DFT results

AgCu$_3$LuMg (R3m)
functional: r2SCAN
E$_{form}$: -0.19 eV per atom

Lu2AgC (R-3m)
functional: r2SCAN+SOC
density of states N(E) averaged over approximately E$_F$ ± 0.2 eV: 0.775 states/eV per atom
average v$_F$: 3.549 10⁵ m/s

Ca4TeSe3 (R-3m)
functional: RS-DDH
computed bandgap energy: 2.64 eV

Hg$_2$SeTe$_2$Zn (Imm2), [100] axis strained uniaxially by -1.2%
functional: r2SCAN
minimum optical phonon frequency ω$_{min}$ at the Γ point (imaginary modes negative): 13.49 1/cm